Q: What does r2SCAN give for a Ga atom (bonded to 5 O; to 4 O without the defect; 2.44 Å from the defect) at interstitial H (charge -1; as a hydroxyl; nearest metals Zn at 2.4 Å, Ga at 2.4 Å, Zn at 2.7 Å, In at 3.1 Å and In at 3.3 Å) in InGaZnO4 (amorphous) (remark: such values missed their lab check; a learned potential made the glass; metals trap two of the electrons, and in HSE06 such forms are almost never as stable as charge +1; includes a lasting rearrangement of the glass)?
A: The ⁷¹Ga quadrupole coupling constant (C_Q) is -22.7 MHz and the η_Q is 0.43.

Q: What does HSE06 on r²SCAN geometries give for a Ga atom (with a share of the trapped electrons; neighbours O at 1.84, 1.89 and 1.94 Å; nearest metal Ga at 2.46 Å; 1.8 Å from the defect) at an O vacancy holding one H (charge -1; as H on metal; the missing O was bonded to 3 Ga; nearest metals Ga at 1.3 Å, Ga at 1.8 Å, Ga at 2.5 Å, Ga at 3.0 Å and Ga at 3.1 Å) in Ga2O3 (amorphous) (remark: such values missed their lab check; a learned potential made the glass; metals trap two of the electrons, and in HSE06 such forms are almost never as stable as charge +1)?
A: The ⁷¹Ga quadrupole coupling constant (C_Q) is -33.0 MHz and the η_Q is 0.18.